Simulation summary

Calculations on an In atom (with a share of the trapped electrons; neighbours O at 2.01, 2.17 and 2.22 Å; nearest metal In at 2.81 Å; 2.04 Å from the defect) at an O vacancy (charge 0; the missing O was bonded to 3 In and 1 Zn; nearest metals In at 1.5 Å, In at 2.0 Å, In at 2.4 Å, Zn at 2.5 Å and Zn at 3.1 Å) in a-InGaZnO₄ with r²SCAN (remark: not checked against measurements; a learned potential made the glass; with the core hole its sign may differ) yield an In 1s binding energy shift in the initial-state approximation, relative to the In mean in the pristine film of 0.08 eV and an initial-state contribution to the In 1s binding energy shift, referenced to the same atom with no defect present of 0.15 eV.